DFT results

r²SCAN gives O vacancy in amorphous In–Zn–O with a cation ratio In:Zn of 5:1 (realization no. 1 of the 174-atom cell) (remark: a learned potential made the glass; not checked against measurements) an effective long-range hopping barrier with the deepest site as energy zero, charge +2 of 1.29 eV. HSE gives amorphous InGaZnO4 with an O vacancy, quenched at a rate of 270 K/ps (realization no. 8 of the 168-atom cell) (remark: a learned potential made the glass; not checked against measurements; corrected for the glass's own relaxation) an effective long-range hopping barrier with the deepest site as energy zero, charge +2 of 1.27 eV. HISS gives O vacancy in amorphous In–Ga–O with a cation ratio In:Ga of 2:1 (realization no. 6 of the 180-atom cell) (remark: a learned potential made the glass; not checked against measurements; the highest saddle's energy is only estimated; corrected for the glass's own relaxation) an effective long-range hopping barrier with the deepest site as energy zero, charge +2 of 1.80 eV. HSE gives oxygen vacancy (V_O) in amorphous indium gallium zinc oxide with In:Ga:Zn = 4:2:3 (realization no. 1 of the 168-atom cell) (remark: a learned potential made the glass; not checked against measurements) an effective long-range hopping barrier with the deepest site as energy zero, charge +2 of 1.66 eV. HSE06 (relaxed in HSE06) gives interstitial H in amorphous In-Ga-Zn oxide (In:Ga:Zn = 1:3:2) (168-atom sample no. 2) (remark: a learned potential made the glass; the activation energy is too high, to judge by measurements) an effective long-range hopping barrier with the deepest site as energy zero, charge +1 of 1.38 eV. r²SCAN predicts that H_i defect in amorphous In-Ga-Zn oxide, cation ratio In:Ga:Zn = 3:1:1 (realization no. 7 of the 168-atom cell) (remark: a learned potential made the glass; the activation energy is too high, to judge by measurements) has an effective long-range hopping barrier with the deepest site as energy zero, charge +1 of 1.32 eV. HSE06 (relaxed in HSE06) gives H_i defect in amorphous In-Ga-Zn oxide, cation ratio In:Ga:Zn = 5:1:6 (realization no. 3 of the 162-atom cell) (remark: a learned potential made the glass; the activation energy is too high, to judge by measurements) an effective long-range hopping barrier with the deepest site as energy zero, charge +1 of 1.30 eV. HSE gives oxygen vacancy (V_O) in amorphous indium gallium zinc oxide with In:Ga:Zn = 2:1:2 (realization no. 4 of the 161-atom cell) (remark: a learned potential made the glass; not checked against measurements; corrected for the glass's own relaxation) an effective long-range hopping barrier with the deepest site as energy zero, charge +2 of 1.44 eV. HSE06 (relaxed in HSE06) gives O-site vacancy in the amorphous phase of Ga2O3 (mean across samples) (remark: a learned potential made the glass; not checked against measurements) an effective long-range hopping barrier with the deepest site as energy zero, charge +2 of 1.74 eV. DD-PBE0 gives O vacancy in amorphous In–Ga–O with a cation ratio In:Ga of 1:2 (realization no. 7 of the 180-atom cell) (remark: a learned potential made the glass; not checked against measurements) an effective long-range hopping barrier with the deepest site as energy zero, charge +2 of 2.18 eV. DD-PBE0 predicts that oxygen vacancy (V_O) in amorphous indium gallium zinc oxide with In:Ga:Zn = 10:1:1 (realization no. 1 of the 177-atom cell) (remark: a learned potential made the glass; not checked against measurements) has an effective long-range hopping barrier with the deepest site as energy zero, charge +2 of 1.38 eV. DD-PBE0 predicts that interstitial H in amorphous In-Ga-Zn oxide (In:Ga:Zn = 1:1:2) (162-atom sample no. 2) (remark: a learned potential made the glass; the activation energy is too high, to judge by measurements) has an effective long-range hopping barrier with the deepest site as energy zero, charge +1 of 1.23 eV. HSE predicts that H_i defect in amorphous In-Ga-Zn oxide, cation ratio In:Ga:Zn = 3:1:2 (realization no. 1 of the 168-atom cell) (remark: a learned potential made the glass; the activation energy is too high, to judge by measurements) has an effective long-range hopping barrier with the deepest site as energy zero, charge +1 of 1.09 eV. HISS predicts that H_i defect in amorphous In-Ga oxide, cation ratio In:Ga = 1:1 (realization no. 3 of the 180-atom cell) (remark: a learned potential made the glass; the activation energy is too high, to judge by measurements; the highest saddle's energy is only estimated) has an effective long-range hopping barrier with the deepest site as energy zero, charge +1 of 1.48 eV. HSE predicts that an O vacancy in amorphous In-Zn oxide (In:Zn = 1:2) (mean over samples) (remark: a learned potential made the glass; not checked against measurements) has an effective long-range hopping barrier with the deepest site as energy zero, charge +2 of 1.23 eV. DD-PBE0 predicts that H_i defect in amorphous In-Ga-Zn oxide, cation ratio In:Ga:Zn = 5:1:3 (realization no. 6 of the 168-atom cell) (remark: a learned potential made the glass; the activation energy is too high, to judge by measurements) has an effective long-range hopping barrier with the deepest site as energy zero, charge +1 of 1.53 eV.